Computed values

RbPt2Se3 [R-3m, no. 166]; r²SCAN+D3(BJ) (remark: doubtful); ε(0) 10.5
Bi2O2S [Pnnm, no. 58], under 12 GPa; r2SCAN meta-GGA; ε(0) 71.2
K2ScSbTe4 [P2/m, no. 10]; r2SCAN meta-GGA; ε(0) 24.7
Li2GaO2F [P-3m1]; GGA-PBEsol; ε(0) 13.7
YCuSTe [R-3m]; r²SCAN+D3(BJ); ε(0) 17.2
MgTe [F-43m, no. 216], under uniaxial strain of +1% in the [001] direction; PBEsol+D3(BJ)-ATM; ε(0) 7.7 [experiment: unstrained MgTe (β, wurtzite, P63mc): static permittivity 6.1]
α-CuGaO2, under 2.5 GPa; r2SCAN meta-GGA; ε(0) 9.7
Ba3SnS4 [Pmm2, no. 25], under 4 GPa; GGA-PBEsol (remark: doubtful); ε(0) 17.9
BTe [R-3m, no. 166]; r²SCAN+D3(BJ); ε(0) 8.9
CdMgS2 [Pmn21, no. 31], +2.4% [001] uniaxial strain, lateral dimensions fixed; r2SCAN meta-GGA; ε(0) 7.7
CsHS [P21/m, no. 11], +1% biaxial strain parallel to (010); r2SCAN meta-GGA; ε(0) 6.6
NaZn2AlTe4 [I-42m, no. 121]; GGA-PBEsol (remark: doubtful); ε(0) 10.4
rock-salt AgCl [Fm-3m, no. 225], +1.6% [111] uniaxial strain, lateral dimensions fixed; r2SCAN meta-GGA; ε(0) 11.7 [experiment: unstrained AgCl (Fm-3m): static permittivity 11.2 (298 K)]
Be2ZnHgS4 [P-42m, no. 111], +0.5% biaxial strain parallel to (001); r2SCAN meta-GGA; ε(0) 10.2
Pb2HgO2Cl2 [C2/m, no. 12]; GGA-PBEsol; ε(0) 27.0
MgCd2STe2 [Cm, no. 8]; GGA-PBEsol (remark: doubtful); ε(0) 10.1
Al2Sn2Si2O11 [P-1]; r²SCAN+D3(BJ); ε(0) 7.8
TlNbO4 [Pnc2, no. 30]; r²SCAN+D3(BJ)-ATM; ε(0) 27.4
Mg2Zn2SeTe3 [Cm, no. 8]; GGA-PBEsol (remark: doubtful); ε(0) 9.7
La2InGaO6 [R-3, no. 148]; DFT-LDA; ε(0) 45.2
Ga2CS [I-42d, no. 122], -2.4% biaxial strain parallel to (100); r2SCAN meta-GGA; ε(0) 12.0
Mg2Cd3S4Se [Imm2], +1.5% biaxial strain in the (001) plane; GGA-PBEsol; ε(0) 8.6
Cd2MgCaSe4 [P2/m]; GGA-PBEsol (remark: doubtful); ε(0) 26.9
Mg4TaNbN6 [Cm]; GGA-PBEsol; ε(0) 10.5